Calculated properties

tetragonal Fe2B, Au substituting for Fe, 1 out of 16 | r2SCAN | average DOS within approximately ±0.4 eV of the Fermi level 0.429 states/eV per atom | spin polarization P close to the Fermi level -42.93 % | total magnetization of the cell 34.97 Bohr magnetons | maximum spin magnetic moment on a single atom 2.630 Bohr magnetons
tetragonal ordered ScHf0.5Zr2Ti0.5 (P4/mmm), neutral vacancy on the Sc sublattice (next to 4 Hf and 8 Zr), calculated in a cell of 32 atoms | HSE06 | average DOS within approximately ±0.4 eV of the Fermi level 1.129 states/eV per atom
orthorhombic ordered MgHfSb0.75As0.25 (Amm2) | BLYP | average DOS within approximately ±0.4 eV of the Fermi level 0.427 states/eV per atom
trigonal TaB2 (P-3m1) | rev-vdW-DF2 | average DOS within approximately ±0.4 eV of the Fermi level 0.339 states/eV per atom
tetragonal FeRh4 (I4/mmm), Ni substituting for Fe, 1 out of 5 | r2SCAN (remark: not the ground state) | average DOS within approximately ±0.4 eV of the Fermi level 1.144 states/eV per atom | spin polarization P close to the Fermi level 1.34 % | total magnetization of the cell 17.36 Bohr magnetons | maximum spin magnetic moment on a single atom 3.313 Bohr magnetons
tetragonal Pd6CuGa (P4/mmm) | LDA | average DOS within approximately ±0.4 eV of the Fermi level 0.913 states/eV per atom
rock-salt ZrN | optB88-vdW | average DOS within approximately ±0.4 eV of the Fermi level 0.340 states/eV per atom
Ta4NiP (P4/mcc) | HSE06 | average DOS within approximately ±0.4 eV of the Fermi level 0.501 states/eV per atom
Zr6RuTe2 (P31m), Cl substituting for Te, 1 in 6 | HSEsol | average DOS within approximately ±0.4 eV of the Fermi level 0.556 states/eV per atom
tetragonal ordered SrPd2Ge1.5Si0.5 (P-4m2), Au substituting for Pd (site 3 of 3), 1 out of 16 | PBEsol | average DOS within approximately ±0.4 eV of the Fermi level 0.495 states/eV per atom
L10 NiFe (P4/mmm), Ta substituting for Fe, 1 out of 16 | r²SCAN+rVV10 | average DOS within approximately ±0.4 eV of the Fermi level 0.596 states/eV per atom | spin polarization P close to the Fermi level -49.81 % | total magnetization of the cell 51.32 Bohr magnetons | maximum spin magnetic moment on a single atom 3.038 Bohr magnetons
orthorhombic MgSc3Pt2 (Pmc2_1), Zr substituting for Sc (site 1 of 3), 1 out of 12 | r2SCAN | average DOS within approximately ±0.4 eV of the Fermi level 0.761 states/eV per atom
Sb2AsS2 (C2/m) | HSE06+D3(BJ) | average DOS within approximately ±0.4 eV of the Fermi level 0.009 states/eV per atom
Rh2In9 (P21/c), Co substituting for Rh, 1 in 8 | PBEsol | average DOS within approximately ±0.4 eV of the Fermi level 0.355 states/eV per atom
monoclinic Sc6Zn6Sn2Si (C2/m) | WC | average DOS within approximately ±0.4 eV of the Fermi level 0.719 states/eV per atom
rhombohedral Sc2SbBi (R-3m), neutral vacancy on the Sc sublattice, calculated in a cell of 28 atoms | r²SCAN+SOC | average DOS within approximately ±0.4 eV of the Fermi level 0.291 states/eV per atom
monoclinic Mo10Si5P (C2), neutral Mo-on-Si antisite defect (next to 10 Mo), calculated in a cell of 32 atoms | BEEF-vdW | average DOS within approximately ±0.4 eV of the Fermi level 0.699 states/eV per atom
monoclinic FeRuRh8Ni2 (Cm) | MS-PBEl | average DOS within approximately ±0.4 eV of the Fermi level 1.256 states/eV per atom | spin polarization P close to the Fermi level -0.55 % | maximum spin magnetic moment on a single atom 3.241 Bohr magnetons
cubic ZrBi (P2_13), neutral N interstitial, calculated in a cell of 32 atoms | r²SCAN+SOC | average DOS within approximately ±0.4 eV of the Fermi level 0.458 states/eV per atom
trigonal TaMo3Se7Te (P3m1), neutral O interstitial, calculated in a cell of 36 atoms | r2SCAN (remark: doubtful: the cells may differ in a second way, such as a distortion that only some of them made, so their differences needn't come from the stated change) | average DOS within approximately ±0.4 eV of the Fermi level 0.244 states/eV per atom
orthorhombic SrCuO2, Ge substituting for Cu, 1 out of 8 | HSE06 | average DOS within approximately ±0.4 eV of the Fermi level 0.127 states/eV per atom
tetragonal Hf3Ge2 (P4/mbm), Co substituting for Hf (4-fold site), 1 out of 18 | PBEsol | average DOS within approximately ±0.4 eV of the Fermi level 0.636 states/eV per atom | spin polarization P close to the Fermi level -4.57 % | total magnetization of the cell 1.587 Bohr magnetons | maximum spin magnetic moment on a single atom 1.489 Bohr magnetons
cubic ordered Ba0.5Sr0.5Al2 (F-43m), K substituting for Sr, 1 out of 4 | PBEsol | average DOS within approximately ±0.4 eV of the Fermi level 0.520 states/eV per atom
TaNb4C5 (R-3m), neutral Nb vacancy (site 2 of 2), 40-atom cell | PBEsol | average DOS within approximately ±0.4 eV of the Fermi level 0.326 states/eV per atom
hexagonal Nb2CuZn3 (P6_3/mmc), neutral vacancy on the Nb sublattice, calculated in a cell of 36 atoms | r²SCAN+D3(BJ) | average DOS within approximately ±0.4 eV of the Fermi level 0.643 states/eV per atom
tetra-auricupride (AuCu), In substituting for Au, 1 out of 16 | r2SCAN | average DOS within approximately ±0.4 eV of the Fermi level 0.284 states/eV per atom
Sc4SeS3 (Cmmm), neutral S-on-Se antisite, 32-atom cell | MS0 | average DOS within approximately ±0.4 eV of the Fermi level 0.472 states/eV per atom
orthorhombic La3ZnO (Imma), neutral La-on-Zn antisite defect, calculated in a cell of 30 atoms | r²SCAN+SOC | average DOS within approximately ±0.4 eV of the Fermi level 0.726 states/eV per atom
Hf3Ta2NbC6 (P-3m1) | PBEsol | average DOS within approximately ±0.4 eV of the Fermi level 0.277 states/eV per atom
trigonal Ag2Cu (P3m1), Pd substituting for Ag (site 6 of 6), 1 out of 24 | r²SCAN+D3(BJ)-ATM+SOC | average DOS within approximately ±0.4 eV of the Fermi level 0.265 states/eV per atom
FePdP (P4/nmm), S substituting for P, 1 in 8 | rev-vdW-DF2 | average DOS within approximately ±0.4 eV of the Fermi level 0.956 states/eV per atom
monoclinic Zr7TaC4N4 (Pm), Hf substituting for Zr (site 5 of 7), 14.3% Hf doping | HSE06 | average DOS within approximately ±0.4 eV of the Fermi level 0.234 states/eV per atom